[r2SCAN] BaMn2Ge2 [I4/mmm]: D_calc = 5.94 g/cm^3, signed distance to the hull of all other phases (positive above) = -61 meV atom⁻¹, cohesive energy (E_coh) = 3.74 eV atom⁻¹, electronic density of states at the Fermi level N(EF) = 0.17 per eV per atom
[r2SCAN+rVV10] HgTi5S8 [C2/m]: D_calc = 4.42 g/cm^3, signed distance to the hull of all other phases (positive above) = 37 meV atom⁻¹, cohesive energy (E_coh) = 5.05 eV atom⁻¹, electronic density of states at the Fermi level N(EF) = 0.46 per eV per atom
[r2SCAN] K2Ti2O5 [C2/m]: D_calc = 3.01 g/cm^3, signed distance to the hull of all other phases (positive above) = 0 meV atom⁻¹, cohesive energy (E_coh) = 5.72 eV atom⁻¹
[r2SCAN] Ti5Re4Cu [P4/mmm]: D_calc = 11.68 g/cm^3, signed distance to the hull of all other phases (positive above) = 33 meV atom⁻¹, cohesive energy (E_coh) = 6.14 eV atom⁻¹, electronic density of states at the Fermi level N(EF) = 0.71 per eV per atom
[r2SCAN] LaRhGa4 [Pmma]: D_calc = 7.63 g/cm^3, cohesive energy (E_coh) = 4.13 eV atom⁻¹, electronic density of states at the Fermi level N(EF) = 0.26 per eV per atom
[r2SCAN] Ba7Sn3O2 [Cmmm]: D_calc = 5.57 g/cm^3, signed distance to the hull of all other phases (positive above) = 88 meV atom⁻¹, cohesive energy (E_coh) = 3.88 eV atom⁻¹, electronic density of states at the Fermi level N(EF) = 0.18 per eV per atom
[r2SCAN+rVV10] HfTeS [P3m1]: D_calc = 7.05 g/cm^3, signed distance to the hull of all other phases (positive above) = 20 meV atom⁻¹, cohesive energy (E_coh) = 5.46 eV atom⁻¹, electronic density of states at the Fermi level N(EF) = 0.04 per eV per atom
[r2SCAN] LaNi5Ge2 [Immm]: D_calc = 8.20 g/cm^3, signed distance to the hull of all other phases (positive above) = 60 meV atom⁻¹, electronic density of states at the Fermi level N(EF) = 0.64 per eV per atom
[r2SCAN] Nb2Fe3Ir [P63/mmc]: D_calc = 10.57 g/cm^3, signed distance to the hull of all other phases (positive above) = 54 meV atom⁻¹, cohesive energy (E_coh) = 5.87 eV atom⁻¹, electronic density of states at the Fermi level N(EF) = 0.87 per eV per atom
[r2SCAN] half-Heusler MnNiSb: D_calc = 7.65 g/cm^3, signed distance to the hull of all other phases (positive above) = -120 meV atom⁻¹, cohesive energy (E_coh) = 3.86 eV atom⁻¹, electronic density of states at the Fermi level N(EF) = 0.29 per eV per atom [measured: density = 7530 kg/m³ (C1_b half-Heusler)]
[r2SCAN] Lu2TiO5 [Cmcm]: D_calc = 7.15 g/cm^3, signed distance to the hull of all other phases (positive above) = 64 meV atom⁻¹, cohesive energy (E_coh) = 7.08 eV atom⁻¹
[HSE06] Dy2Te4O11 [C2/c]: D_calc = 6.74 g/cm^3, signed distance to the hull of all other phases (positive above) = -3 meV atom⁻¹
[r2SCAN] Fe2Pt5 [C2/c]: D_calc = 17.59 g/cm^3, signed distance to the hull of all other phases (positive above) = 66 meV atom⁻¹, cohesive energy (E_coh) = 5.63 eV atom⁻¹, electronic density of states at the Fermi level N(EF) = 0.68 per eV per atom
[PBEsol] Ru3Si7 [Im-3m]: D_calc = 5.73 g/cm^3, signed distance to the hull of all other phases (positive above) = 104 meV atom⁻¹, electronic density of states at the Fermi level N(EF) = 0.36 per eV per atom
[PBEsol] AlB2-type TaB2 [P6/mmm]: D_calc = 12.42 g/cm^3, signed distance to the hull of all other phases (positive above) = 33 meV atom⁻¹, electronic density of states at the Fermi level N(EF) = 0.32 per eV per atom [measured: density = 12.6 g/cm³ (AlB2 type, X-ray)]
[r2SCAN] Hf3Co4Si4 [Immm]: D_calc = 9.73 g/cm^3, signed distance to the hull of all other phases (positive above) = 14 meV atom⁻¹, cohesive energy (E_coh) = 5.89 eV atom⁻¹, electronic density of states at the Fermi level N(EF) = 0.44 per eV per atom
[r2SCAN] Hf3ZrN4 [Pm-3m]: D_calc = 12.11 g/cm^3, signed distance to the hull of all other phases (positive above) = 51 meV atom⁻¹, cohesive energy (E_coh) = 7.38 eV atom⁻¹, electronic density of states at the Fermi level N(EF) = 0.31 per eV per atom
[r2SCAN+rVV10] In2Te2S [R3m]: D_calc = 5.52 g/cm^3, signed distance to the hull of all other phases (positive above) = 47 meV atom⁻¹, cohesive energy (E_coh) = 3.17 eV atom⁻¹
[HSEsol] SrZrP2 [R-3m]: D_calc = 4.48 g/cm^3, signed distance to the hull of all other phases (positive above) = 6 meV atom⁻¹
[r2SCAN] Ni5Ge3 [C2/c]: D_calc = 8.77 g/cm^3, signed distance to the hull of all other phases (positive above) = -3 meV atom⁻¹, cohesive energy (E_coh) = 4.63 eV atom⁻¹, electronic density of states at the Fermi level N(EF) = 0.56 per eV per atom
[r2SCAN] Y4In2O [P21/m]: D_calc = 5.39 g/cm^3, signed distance to the hull of all other phases (positive above) = 40 meV atom⁻¹, cohesive energy (E_coh) = 4.75 eV atom⁻¹, electronic density of states at the Fermi level N(EF) = 0.33 per eV per atom
[r2SCAN] Hf6In2N [P-3m1]: D_calc = 12.47 g/cm^3, signed distance to the hull of all other phases (positive above) = 38 meV atom⁻¹, cohesive energy (E_coh) = 5.94 eV atom⁻¹, electronic density of states at the Fermi level N(EF) = 0.63 per eV per atom
[r2SCAN+U] AgMn(PO4)2 [P21/c]: D_calc = 4.22 g/cm^3, signed distance to the hull of all other phases (positive above) = 14 meV atom⁻¹
[r2SCAN] Zn2Ge3O8 [C2/m]: D_calc = 5.83 g/cm^3, signed distance to the hull of all other phases (positive above) = 35 meV atom⁻¹, cohesive energy (E_coh) = 4.62 eV atom⁻¹ [measured: Zn2Ge3O8 (ordered spinel, P4332): density = 5.72 g/cm³ (X-ray density)]